Sr8InSn2 in C2/m by r²SCAN → zz component of the In electric-field-gradient tensor in its principal axis system 8.25 ×10²¹ V/m², EFG asymmetry parameter η at the In site 0.49, absolute value of the nuclear quadrupole coupling constant of indium 154 MHz, highest-frequency In NQR line 25.2 MHz, zz component of the Sn electric-field-gradient tensor in its principal axis system -2.97 ×10²¹ V/m², EFG asymmetry parameter η at the Sn site 0.54
AlZn2Pt2PdHf3 in No. 38 by r²SCAN → zz component of the Pt electric-field-gradient tensor in its principal axis system 38.9 ×10²¹ V/m², EFG asymmetry parameter η at the Pt site 0.06